First-principles data

Calculations on TiMn$_{2}$GaC$_{2}$ (P6$_{3}$/mmc) with r2SCAN meta-GGA yield a volume of 11 Å3/atom.

Calculations on Sc6CoAl2 (P-62m) with r2SCAN meta-GGA yield a volume-normalized absorption cross section of a small nanosphere in water (400–700 nm) of 19 μm²/μm³ and a volume-normalized absorption cross section of a small nanosphere in water (700–1350 nm) of 6.0 μm²/μm³.